First-principles data

compound	functional	remark	result
Hf24.8Ga5Nb3.7O66.4 glass	r2SCAN meta-GGA	a learned potential made the glass	static dielectric constant ε_0 17.4
AsTe glass (atomic ratio As:Te = 33:67)	r2SCAN with HSE06's shift	a learned potential made the glass	refractive index n at λ = 1550 nm 4.596
Si21.7Al8.6La5.3O64.3 glass	r2SCAN meta-GGA	a learned potential made the glass	static dielectric constant ε_0 7.59
amorphous Sb0.45Te0.4Si0.15	r2SCAN with HSE06's shift	a learned potential made the glass	refractive index n at λ = 1550 nm 4.868
GaGeTeSe glass (atomic ratio Ga:Ge:Te:Se = 10:10:58:22)	r2SCAN+rVV10	a learned potential made the glass	density 5.204 g/cm3; Young modulus 20.2 GPa; ⟨CN⟩ 2.58; mean bond distance 2.619 Å; E_form -0.0925 eV atom⁻¹
Zn26.6Hf12.7Sn3O57.8 glass	r2SCAN meta-GGA	a learned potential made the glass	static dielectric constant ε_0 16.1
GeTeSe glass (atomic ratio Ge:Te:Se = 19:26.7:54.3)	HSE06 hybrid DFT	a learned potential made the glass	calculated E_g (without band tails) 1.90 eV
amorphous Hf65Zr26La9 oxynitride with 43% N	r2SCAN meta-GGA	a learned potential made the glass	static dielectric constant ε_0 28.6
non-crystalline FeP (atomic ratio Fe:P = 86:14)	r2SCAN meta-GGA	a learned potential made the glass	density 7.259 g/cm3; ⟨CN⟩ 12.4; mean bond distance 2.569 Å; E_form -0.0423 eV atom⁻¹
amorphous B46H27N27 at 2.363 g/cm³	r2SCAN+rVV10	a learned potential made the glass	Young modulus 266 GPa; ⟨CN⟩ 4.01; mean bond distance 1.586 Å; E_form -0.462 eV atom⁻¹; p 10 GPa
amorphous Ge34As23S43	r2SCAN meta-GGA	a learned potential made the glass	static dielectric constant ε_0 13.4
Ti15.3Hf9Zr9O66.7 glass	r2SCAN meta-GGA	a learned potential made the glass	static dielectric constant ε_0 25.9